Calculated properties

| Formula | Symmetry | System | Functional | Remark | Result | measured |
|---|---|---|---|---|---|---|
| Ga4CuNi3Ca2 | P-4m2, #115 | - | PBEsol | - | near-Fermi-level density of states (DOS, window half-width ≈ 0.4 eV) 0.578 states/eV per atom | - |
| W2V | I4/mmm, #139 | (001) facet, 9.2 Å thick film | PBEsol | - | near-Fermi-level density of states (DOS, window half-width ≈ 0.2 eV) 1.542 states/eV per atom | - |
| Fe5Ag2Pt2Ni | Pmm2 | - | r2SCAN | - | near-Fermi-level density of states (DOS, window half-width ≈ 0.4 eV) 0.564 states/eV per atom; electron spin polarization in an energy window around E_F -53.64 %; maximum site-projected spin moment 3.130 μB | - |
| SnTiZrS6 | P1, #1 | - | rev-vdW-DF2 | - | lattice parameter a 3.585 Å; b 6.810 Å; lattice parameter c 8.663 Å; theoretical density 3.796 g/cm^3; mean distance to the closest neighbouring atom 2.477 Å; average nearest-neighbor distance around Zr (CN = 6) 2.564 Å | - |
| Zr4S5SeTe2 | Pm, #6 | - | r2SCAN+D3(BJ) | - | lattice parameter a 9.056 Å; b 3.764 Å; lattice parameter c 9.077 Å | - |
| Zn2MgSe2Te | P3m1, #156 | neutral Te-on-Se antisite defect (site 3 of 4), 48-atom cell, chemical potentials of the pure elements | HSE06 | doubtful: it includes the strain energy of another functional's geometry | E_form 0.97 eV | - |
| Al2GaN2P | P3m1, #156 | Pb replacing Al (site 3 of 4), substitution level 1/16 | r2SCAN | - | near-Fermi-level density of states (DOS, window half-width ≈ 0.4 eV) 0.083 states/eV per atom | - |
| Ir3Ta | R-3m, #166 | (0001) facet, 17.8 Å thick film | HSE12s | doubtful: it includes the strain energy of another functional's geometry | surface energy per unit area 3.09 J/m2 | - |
| B2PSb | R3m | (11-20) surface, 6.9 Å film | HSE06 | - | theoretical E_g^dir 1.353 eV | - |
| PdMoTi2 | Fm-3m, #225 | (110) facet, 11.0 Å thick film | LDA | doubtful: it includes the strain energy of another functional's geometry | surface energy per unit area 2.50 J/m2 | - |
| Ir5VSc2B2 | P4/mbm, #127 | Ru replacing Ir (4-fold site), substitution level 1/20 | LDA | doubtful | total spin magnetic moment of the cell 1 μB | - |
| V4Ta3HfC8 | Pm, #6 | W replacing vanadium (site 2 of 4), substitution level 1/8 | r2SCAN+SOC | doubtful: it includes the strain energy of another functional's geometry | substitution energy 1.25 eV | - |
| SrRbCl3 | Pnma, #62 | (001) facet, 3.8 Å thick film | PBEsol | - | surface energy per unit area 0.27 J/m2 | - |
| Ca2SnO4 | Pbam | Mn substituting for Sn, 1 in 8 | AM05 | - | theoretical largest gap near E_F 1.798 eV; theoretical ε(lowest unoccupied) − ε(highest occupied) 1.798 eV | undoped Ca2SnO4 (Pbam): band gap 5.05 eV |
| MoSrO4 | Cmcm, #63 | (100) facet, 7.6 Å thick film | HSE12 | - | theoretical band gap 6.29 eV | - |
| GaMg3 | Pmmn, #59 | neutral vacant Ga site, in the gallium-rich limit, using a cell of 32 atoms | OFR2 | doubtful: it includes the strain energy of another functional's geometry | E_form 1.19 eV | - |
| Pd2TmSi2 | I4/mmm, #139 | - | PBEsol | - | volume per atom 16.6 Å³/atom | - |
| In4Ga3Sb7 | Cm | neutral Ga vacancy (site 1 of 3), 42-atom cell, from the pure elements | r2SCAN+rVV10 | doubtful: it includes the strain energy of another functional's geometry | E_form 2.57 eV | - |
| Mg2Si | P4/nmm, #129 | (100) facet, 4.1 Å thick film | BLYP | - | near-Fermi-level density of states (DOS, window half-width ≈ 0.2 eV) 0.077 states/eV per atom | - |
| In3Ga3STe5 | - | neutral Ga vacancy (next to 1 In and 3 Te) in a sheet, 60-atom cell, from the pure elements | PBEsol | - | E_form 2.16 eV | - |
| Ga5NiPdSr | Imm2, #44 | - | PET-OMat-S (machine-learned potential) | - | volume per atom 18.6 Å³/atom | - |
| antifluorite Mg2Ge | Fm-3m | Ga substituting for Mg, 1 in 32 | BLYP | doubtful | total spin magnetic moment of the cell 0.421 μB; maximum site-projected spin moment 0.050 μB | - |
| CaScZnGa | - | (110) film, about 7 Å thick | vdW-DF-cx | - | near-Fermi-level density of states (DOS, window half-width ≈ 0.2 eV) 0.646 states/eV per atom | - |
| Cu3Si | Pm-3m, #221 | (111) facet, 6.2 Å thick film | PBEsol | doubtful | vacuum work function 4.87 eV | - |
| YWO4 | C2/c | (010) surface, 16.4 Å film | PBEsol | - | near-Fermi-level density of states (DOS, window half-width ≈ 0.2 eV) 0.581 states/eV per atom | - |
| ZrIrP | Pnma | - | r2SCAN | - | volume per atom 15.4 Å³/atom | - |
| Mg3ZnGa4 | Immm | - | r2SCAN | - | theoretical band gap 0.00 eV | - |
| AlCu6 | R-3m, #166 | (11-20) facet, 5.2 Å thick film | r2SCAN | - | near-Fermi-level density of states (DOS, window half-width ≈ 0.2 eV) 0.369 states/eV per atom | - |
| ZnHg2MgS4 | R3m, #160 | (11-20) facet, 6.0 Å thick film | r2SCAN | - | E_vac − E_CBM 4.01 eV | - |
| Ni6BSn2 | Fm-3m, #225 | (111) facet, 4.3 Å thick film | r2SCAN | - | mean distance to the closest neighbouring atom 2.093 Å; geometric slab thickness excluding atomic radii 2.695 Å; shortest interatomic distance 1.921 Å | - |
| Zn2CdMgSe4 | P3m1, #156 | neutral Zn self-interstitial, 32-atom simulation cell | HSE06 | - | maximum displacement of a host atom from its unrelaxed position 0.179 Å | - |
| Al2MoWN4 | P3m1, #156 | (11-20) facet, 4.5 Å thick film | r2SCAN+SOC | - | valence band maximum below the vacuum level 3.56 eV | - |